Computed values

Calculations on a Ti dopant on a Zr site (Ti_{Zr}) in ZrPdSi (space group Pnma, No. 62) (1-in-8 replacement) with r2SCAN yield a substitution energy E_sub of 0.66 eV. Calculations on a Ga dopant on an Al site (Ga_{Al}) (site 1 of 6) in RhCu3Al6 (space group P3m1, No. 156) (1-in-18 replacement) with optB88-vdW yield a D(E) averaged from about 0.4 eV below to about 0.4 eV above E_F of 0.196 states/eV per atom. Calculations on a 2D form of ordered In0.5Ga0.5S0.5Se0.5 (space group P3m1, No. 156) (number of layers: 2) with r2SCAN+D3(BJ)-ATM (remark: doubtful) yield an EA of 4.46 eV. Calculations on LaRuNAs(100) surface (space group P4/nmm, No. 129) (film 8.1 angstroms in thickness) with r2SCAN yield a WF of 3.17 eV. Calculations on MoWO3 (space group R3c, No. 161) with TM (remark: doubtful: it includes the strain energy of another functional's geometry) yield a formation enthalpy of -1.66 eV/atom. With PBEsol, we obtain for TiV2Ir(110) surface (space group Ama2, No. 40) (film 3.9 angstroms in thickness) a D(E) averaged from about 0.2 eV below to about 0.2 eV above E_F of 1.457 states/eV per atom. Calculations on Nb2Pt2Ag3Pd5 (space group Cm, No. 8) with SCAN+rVV10 (remark: doubtful: it includes the strain energy of another functional's geometry) yield an enthalpy of mixing ΔH_mix from the Cmmm end members NbPtPd4 and NbPtAg4 of -42.21 meV/atom. With LDA, we obtain for a neutral O interstitial defect (O_{i}) in AcGaF6 (space group R-3m, No. 166) (24-site supercell) a total spin magnetic moment of the cell of 2 μ_B and a largest local spin magnetic moment μ_spin of 1.294 μ_B. Calculations on Ta2NbCN2(11-20) surface (space group P3m1, No. 156) (film 4.4 angstroms in thickness) with r2SCAN yield a WF of 4.18 eV. With r2SCAN, we obtain for VW3B8 (space group P6/mmm, No. 191) a mean atomic volume of 8.5 Å³ per atom. Calculations on a Si dopant on a Ge site (Si_{Ge}) in Sc4Ge3 (space group I-43d, No. 220) (1-in-12 replacement) with PET-OMat-S (machine-learned potential) yield a substitution energy E_sub of 0.29 eV. Calculations on a neutral S vacancy in Be2Hg2STe3 (space group Pmm2) (32-atom cell, from the pure elements) with PBEsol yield a formation energy E_f of 1.55 eV.